Calculated properties

When Co1 Mn3 O4 (Pm) is calculated with HSE06, the max. atomic moment is 4.02 μ_B, the μ_0M_s is 0.23 T and the energetic preference for ferromagnetism over the lowest-lying alternative ordering is -145 meV per magnetic atom.

We ran r2SCAN on RbMoF4 (Cmc21) and found that its max. atomic moment is 1.59 μ_B, its μ_0M_s is 0.00 T and its energetic preference for ferromagnetism over the lowest-lying alternative ordering is -58 meV per magnetic atom.

We ran PBEsol on wurtzite-derived manganese germanium nitride and found that its max. atomic moment is 3.47 μ_B, its μ_0M_s is 0.00 T and its energetic preference for ferromagnetism over the lowest-lying alternative ordering is -405 meV per magnetic atom. In experiments on it, the ordered moment is 3.5 μB (for Mn, 298 K).

We ran r2SCAN on Ge1 Ir1 Ti6 (Pm-3) (remark: the magnetic order is undecided) and found that its max. atomic moment is 0.09 μ_B, its μ_0M_s is 0.07 T, its absolute spin polarisation at the Fermi level is 6 % and its energetic preference for ferromagnetism over the lowest-lying alternative ordering is 0.0 meV per magnetic atom.

We ran r2SCAN on Al1 Mn1 Ru1 (P4mm) and found that its max. atomic moment is 3.53 μ_B, its μ_0M_s is 0.02 T, its absolute spin polarisation at the Fermi level is 30 % and its energetic preference for ferromagnetism over the lowest-lying alternative ordering is -126 meV per magnetic atom.

When Ca1 Mn2 O4 (C222<sub>1</sub>) is calculated with r²SCAN+U+rVV10, the max. atomic moment is 3.31 μ_B, the μ_0M_s is 0.00 T and the energetic preference for ferromagnetism over the lowest-lying alternative ordering is -11 meV per magnetic atom. Experimentally, Ca1 Mn2 O4 (orthorhombic, Pbcm) has an ordered moment of 3.6 μB (for Mn, 4.2 K).

When Ba1 Mn2 Te3 (Cmcm) is calculated with r2SCAN, the max. atomic moment is 4.51 μ_B, the μ_0M_s is 0.00 T and the energetic preference for ferromagnetism over the lowest-lying alternative ordering is -111 meV per magnetic atom.

When Cl1 H1 Ti1 (R-3m) is calculated with r²SCAN+rVV10 (remark: the magnetic order is undecided), the max. atomic moment is 0.08 μ_B, the μ_0M_s is 0.04 T, the absolute spin polarisation at the Fermi level is 24 % and the energetic preference for ferromagnetism over the lowest-lying alternative ordering is 0.0 meV per magnetic atom.

When Cr1 O6 Si2 Sr1 (C2/c) is calculated with r2SCAN, the max. atomic moment is 3.13 μ_B, the μ_0M_s is 0.00 T and the energetic preference for ferromagnetism over the lowest-lying alternative ordering is -17 meV per magnetic atom.

When As1 Eu1 I1 O2 (Cmcm) is calculated with r2SCAN, the max. atomic moment is 6.75 μ_B, the μ_0M_s is 0.79 T and the energetic preference for ferromagnetism over the lowest-lying alternative ordering is 2 meV per magnetic atom.

When Mn1 Si1 Sr1 Te4 (I-4) is calculated with PBEsol, the max. atomic moment is 4.07 μ_B, the μ_0M_s is 0.00 T and the energetic preference for ferromagnetism over the lowest-lying alternative ordering is -27 meV per magnetic atom.

When F6 Fe2 Li1 (C2) is calculated with r2SCAN, the max. atomic moment is 3.77 μ_B, the μ_0M_s is 0.35 T, the absolute spin polarisation at the Fermi level is 60 % and the energetic preference for ferromagnetism over the lowest-lying alternative ordering is -16 meV per magnetic atom.